1. diamond cubic Si (No. 227), monovacancy complexed with a Li interstitial, charge +1, spin 1, about Cs symmetry, nucleus: Si with 3 Si at 2.31 to 2.35 Å and 1 Li at 2.46 Å, with the most spin, mean of 2 alike: PBEsol on HSE06 geometries atomic spin population (Voronoi partitioning) 0.257 electrons
2. [Cu(C₅H₇O₂)(H₂O)] = [Cu(C₅H₇O₂)(OH)]⁻ + H⁺ in aqueous solution, ligand, in any protonation state: acetylacetonate: DLPNO-CCSD(T)/CBS//B3LYP-D4 plus ωB97M-V/SMD solvation with no outer waters and a literature proton hydration energy (remark: the same calculation in ωB97M-V/SMD missed its lab check; the method's mean absolute error on like measurements is 4.4 log units) pK_a at 25 °C 11.8
3. GaInO₄Zn (No. 10), F interstitial, Ga and Zn ordered in rows, charge +2, spin 3/2, about Cs symmetry, nucleus: Zn with 5 O at 1.95 to 2.24 Å, 4.98 Å from the atom with the most spin, mean of 2 alike: DD-PBE0 on HSE06 geometries eQV_zz/h (⁶⁷Zn) -7.40 MHz, atomic spin population (Voronoi partitioning) 0.002 electrons
4. W(110) (clean surface), bis(ethylcyclopentadienyl)ruthenium adsorbed, 1.13 nm² slab cell, gas phase at 10 Pa: transition-state theory on rev-vdW-DF2//r2SCAN+rVV10 (remark: this method missed its lab check on desorption; crowded by its periodic images; the adsorbed molecule has a nearly broken bond) log₁₀ of the equilibrium fractional surface coverage of the undissociated molecule at 250 °C, reactions excluded 0.0
5. gaseous Ir(C5Me5), name: (pentamethylcyclopentadienyl)iridium: ωB97M-V without VV10//ωB97X-D3(BJ) (remark: not checked against measurements; a ground state's spin is unsure) mean static electronic polarizability volume α′ 26.4 Å3
6. α-quartz O₂Si (No. 154), Ge atom occupying a Si lattice site complexed with a Ge atom occupying a Si lattice site, charge -1, spin 1/2, about C1 symmetry, nucleus: Ge with 4 O at 1.72 to 1.75 Å, part of the defect, 2.87 Å from the atom with the most spin: HSE06 (remark: this charge is never the stable one; the isotropic part lacks core polarization) smallest-magnitude principal value of the ⁷³Ge hyperfine tensor 1.58 MHz, ⁷³Ge hyperfine principal value A_2 (ordered by magnitude) 2.18 MHz, ⁷³Ge principal hyperfine coupling constant (largest in magnitude) 2.97 MHz
7. gas-phase dissociative electron attachment e⁻ + Hhfac → hfac + H⁻, parent molecule: hexafluoroacetylacetone (enol), hfac: the neutral radical of the hexafluoroacetylacetonato ligand: ωB97M-V//ωB97X-D3(BJ) (remark: not checked against measurements) thermodynamic threshold (T = 0 K) 3.42 eV
8. reaction RhOI(g) + e⁻ → RhI⁻(g) + O(g): B2GP-PLYP-D3(BJ)//ωB97X-D3(BJ) (remark: not checked against measurements) thermodynamic threshold (T = 0 K) 2.35 eV
9. the reaction N2* → 2 N* on Si-terminated PtSi(011) (axes b < a < c): r2SCAN+rVV10//rev-vdW-DF2 (remark: the same calculation in rev-vdW-DF2 missed its lab check; a structure isn't fully relaxed; the surface itself rearranges; a much lower path may exist) activation energy from the adsorbed reactant 3.13 eV, transition-state energy referenced to the vapour-phase reactant 3.01 eV
10. 3-layer WS₂ nanosheet with AbA BaB AbA interlayer registry, stacking sequence read from the bottom up, capital letters denote anions: r2SCAN+rVV10 (remark: not checked against measurements) wavefunction weight on layer 2 from the bottom at the conduction band edge E_c 50 %, wavefunction weight on layer 3 from the bottom at the conduction band edge E_c 25 %
11. amorphous Ga2O3, O atom (bonded to 3 Ga; to 4 Ga without the defect; 3.00 Å from the defect) at an O vacancy (charge +2; the missing O was bonded to 2 Ga; nearest metals Ga at 2.4 Å, Ga at 2.7 Å, Ga at 3.0 Å, Ga at 3.3 Å and Ga at 3.5 Å): r2SCAN (remark: not checked against measurements; a learned potential made the glass; without the cell's charged background, about 0.2 eV higher per unit of positive charge; with the core hole its sign may differ) initial-state O 1s core-level binding energy shift relative to the O average in the defect-free film 1.05 eV, change in the atom's initial-state O 1s binding energy on introducing the defect 0.36 eV
12. Se adatom on a freestanding 1T-phase SnSe₂ monolayer: HSE06 q at E_F = E_VBM + E_g/2 0.00 e, highest stable charge state 2 e, lowest accessible stable charge state q 0.00 e
13. Zn substituting for one Ru atom at a depth of 4.2 Å in Ru/Si-terminated RuSi(110) (CsCl structure): RPBE on rescaled rev-vdW-DF2 geometries (remark: the same calculation in rev-vdW-DF2 missed its lab check on pure metals) energy to replace one ruthenium atom with zinc using the elemental solids as reservoirs 2.78 eV
14. surface vacancy on fcc Ir(111), ideal unreconstructed surface, larger cell, N_sites = 150: RPBE (remark: the same calculation in r2SCAN missed its lab check on pure metals' adatoms) barrier height for migration 1.89 eV
15. the aqueous oxidation of the Si-Si bond of SiH2(OH)-SiH2BH3⁻ (a cluster model of boron-doped silicon) by peracetic acid, 3 further explicit waters, etchant at 1 mol/L, multistep oxidation: LC-ωPBE-D3(BJ)/SMD//B3LYP-D4 (remark: this method missed its lab check) Gibbs free energy of the reactant complex relative to the separated reactants at 25 °C 20.7 kJ/mol, relative Gibbs energy of TS1 (Si-O formation, 25 °C, separated reactants taken as zero) 100.4 kJ/mol, ΔG_IM relative to the sum of the isolated reactants (adduct intermediate, T = 25 °C) 45.3 kJ/mol, Gibbs energy of the second transition state relative to the separated reactants (2 Si-O bonds form, Si-Si breaks and O-O breaks, 25 °C) 112.4 kJ/mol, Gibbs free energy of the product complex relative to the separated reactants at 25 °C -507.3 kJ/mol
16. TiN(100) (clean surface), reaction Mo(PhEt)2 → C16H19Mo* + H* (by C-H scission, on the surface's metal atoms; Mo(PhEt)2 = bis(ethylbenzene)molybdenum) at a full inhibitor layer of pyridine (bound by pyridine → C5H4N* + ½ H2; 4.5 per nm²), in-plane cell area 1.78 nm²: r2SCAN+rVV10 (remark: not checked against measurements; a structure isn't fully relaxed; its electronic state is in doubt; other bonds change too; the inhibitors move aside, over an unknown barrier) TS energy relative to separated reactants 1.97 eV, shift of the transition-state energy by the inhibitor, inhibited less uninhibited surface, each at its best site 2.04 eV
17. second transition state in the aqueous cleavage of the Hf-O bond of Hf(OH)3-OTi(OH)3 (a cluster model of doped or mixed HfO2) by HF, 3 further explicit waters, etchant at 1 mol/L, a path on which the metal first binds the new group; at this point: H transfer: ωB97M-V/SMD//B3LYP-D4 Hf-O WBO (bond to leaving group) 0.59, IAO atomic charge at the Hf centre 1.78 e, IAO atomic charge on the departing O atom -0.85 e
18. removal of OH from gaseous TaO(OH)₃ to leave TaO(OH)₂: ωB97M-V//ωB97X-D3(BJ) (remark: not checked against measurements) ΔE_diss(0 K) 5.49 eV
19. isolated neutral Li–K atom pair, lowest electronic state found, unrestricted calculation: scalar-relativistic r2SCAN twice the total spin projection (2S_z) at 0.05 Å 4, twice the total spin projection (2S_z) at 0.07 Å 4, twice the total spin projection (2S_z) at 0.1 Å 4, twice the total spin projection (2S_z) at 0.125 Å 4, twice the total spin projection (2S_z) at 0.15 Å 2, twice the total spin projection (2S_z) at 0.2 Å 2
20. (2×2)-O/Ru(0001) (0.25 ML, hcp hollow), surface O atom (bonded to 3 Ru, and to Mg of the adsorbate; 0.1 Å above the adsorbate-free surface's top heavy atom) beside intact adsorbed MgCp2, at a coverage of 0.99/nm²: PBEsol ΔSCF on r2SCAN+rVV10 geometries (remark: its lab check passed, but had no case like this; partly dissociated, with a bond stretched by over 18%) BE(O 1s) relative to the Fermi edge with single-line experimental calibration 530.72 eV
21. amorphous phase of In-Ga-Zn-O with 2:3:1 cation stoichiometry, O atom (neighbours Ga at 1.88 Å (which has 4 O), Zn at 2.12 Å (4 O), In at 2.19 Å (5 O), In at 2.25 Å (4 O); 3.18 Å from the defect) at an O vacancy (charge +1; the missing O was bonded to 2 In and 1 Ga; nearest metals In at 2.3 Å, In at 2.4 Å, Ga at 2.9 Å, In at 3.0 Å and Zn at 3.4 Å): LAK on r2SCAN geometries (remark: a learned potential made the glass; it may ionize in a larger cell; this form is never the stable one in HSE06) atomic s spin population ρ_s in the PAW sphere 0.011 electrons, p spin population ρ_p inside the atom's PAW sphere 0.057 electrons
22. the gas-phase dissociation Ti(NH2)3 → Ti(NH2)2 + NH2: r2SCAN-D4//ωB97X-D3(BJ) (remark: not checked against measurements) ΔE_diss(0 K) 4.01 eV
23. the gas-phase reaction SiMe3(NHSiMe3) + NH3 → SiMe3(NH2) + SiMe3(NH2): ωB97M(2)//PBE0-D3(BJ) (remark: not checked against measurements; the barrier from the reactants' complex may be much higher) one-step activation enthalpy at 298 K relative to the separated reactants 166.5 kJ/mol
24. amorphous phase of In-Ga-Zn-O with 1:1:2 cation stoichiometry, Zn atom (neighbours O at 1.83, 1.93 and 2.02 Å; nearest metal Zn at 2.65 Å; 6.43 Å from the defect) at an O vacancy holding one H (charge 0; as H on metal; the missing O was bonded to 1 In, 1 Ga and 2 Zn; nearest metals Zn at 1.9 Å, Ga at 2.0 Å, In at 2.1 Å, Zn at 2.3 Å and Zn at 3.4 Å): HSE06 on r2SCAN geometries (remark: not checked against measurements; a learned potential made the glass; it may ionize in a larger cell; the isotropic part lacks core polarization; this form is never the stable one in HSE06) isotropic HFCC of ⁶⁷Zn 21.7 MHz, smallest-magnitude principal component of the zinc-67 hyperfine interaction 18.0 MHz, intermediate-magnitude principal value of the ⁶⁷Zn hyperfine tensor 20.6 MHz, ⁶⁷Zn hyperfine principal value (largest in magnitude) 26.6 MHz
25. bare Mo(110), MoO2Cl2 adsorbed, 1.12 nm² cell: r2SCAN+rVV10 (remark: a structure isn't fully relaxed; the adsorbed molecule has a nearly broken bond) shortest Mo–Mo distance between the molecule and the surface 2.39 Å, nearest-neighbor distance from the molecule's O to surface Mo 1.91 Å, nearest-neighbor distance from the molecule's Cl to surface Mo 2.51 Å, maximum Mo-Cl bond elongation upon adsorption 27 %, net QTAIM (Bader) charge of the adsorbed species -2.42 e
26. 1T-HfS₂, F interstitial: r2SCAN+rVV10 net atomic charge of F from Bader analysis, defect charge state +1 -0.77 e, net atomic charge of F from Bader analysis, defect charge state -1 -0.78 e
27. the reaction SiH4* + F* → SiH3* + HF* on Mo/Si-terminated tetragonal MoSi2(110): harmonic transition-state theory on optB88-vdW//rev-vdW-DF2 (remark: the same calculation in rev-vdW-DF2 missed its lab check on barriers) lg(k_f/s⁻¹) at 200 °C, site-normalised, unit coverages 0.6, lg(k_f/s⁻¹) at 300 °C, site-normalised, unit coverages 2.7, lg(k_f/s⁻¹) at 400 °C, site-normalised, unit coverages 4.2, log10 of the reverse rate coefficient in s⁻¹ per surface site at 300 °C, for unit coverages of the reacting species 11.3
28. gaseous AlH(OMe)2⁻, doublet, anion of: hydridodimethoxoaluminium: ωB97X-D3(BJ) (remark: the ion is at best metastable) zero-point energy 2.419 eV
29. hydroxylated m-HfO₂(-111) with 2.3 terminal and 2.3 bridging OH groups per nm², band of the Hf-O stretch of OH bonded to Hf (one mode per cell) at the reacting site before the step O-H* + MoO2Cl2 → O-MoO2Cl* + HCl, 1.3 nm² per periodic cell: PBEsol (remark: not checked against measurements; less sure, as it couples to atoms that were held) out-of-plane IR intensity per cell 22 km/mol
30. P at the coincidence interface of Cu(111) with Ta-terminated trigonal Ta2N(0001), substituting for Cu 3.3 Å from the interface plane, one solute atom per 0.72 nm², matched at 13:9 surface cells, rotated by 13.9°, Ta2N strained by -1.2% and -1.2%: r2SCAN (remark: not checked against measurements; an idealized interface, with no sites tried inside the Ta2N) segregation energy relative to a substitutional site in bulk Cu (negative = favorable segregation) -0.20 eV
31. the Mo adatom on Al/Mo-terminated A15 Mo3Al(100), ideal cut, lowest-energy termination: r2SCAN (remark: not checked against measurements; a lower path may exist; may include the magnetism of the slab's underside; uses lower magnetic states in which it wasn't relaxed; this ideal face wouldn't be stable in equilibrium) Vineyard attempt frequency (along the faster of two perpendicular surface axes) 1.5 THz, magnitude of the saddle's imaginary frequency (along the faster of two perpendicular surface axes) 2.1 THz
32. AlNi₃ (No. 221), bound O–vacancy pair, with the vacancy on the Ni site,, O adjacent to 4 Ni: r2SCAN+rVV10 on rescaled r2SCAN geometries (remark: not checked against measurements; run without spin, though r2SCAN would give the crystal moments) binding energy of interstitial oxygen to the vacancy excluding ZPE (positive for attraction) 1.30 eV, O–vacancy binding energy (relative to interstitial O, positive for attraction, with r2SCAN ZPE correction) 1.31 eV